First-principles data

## β-Si3N4(0001) precovered with 6.0 F/nm² and 6.0 NH/nm², with 1.3 N/nm² each then replaced by 3 F, 1.50 nm² cell
rev-vdW-DF2//r2SCAN+rVV10 results
remark: a rebuilt layer, which a real surface needn't reach
change in the vacuum level from the unmodified surface, with potentials aligned deep in the slab: 0.40 eV